Simulation summary

Crystal	Space group	System	Functional	Remark	Result
HfCoSi	F-43m	-	PBE	without LO-TO splitting	highest phonon wavenumber at q = 0 (without LO–TO splitting) 258 1/cm
Ni2In3	P-3m1	(0001) surface, 10.5 Å film	LDA	-	density of electronic states g(E) within roughly 0.2 eV on either side of the Fermi level 0.454 states/eV per atom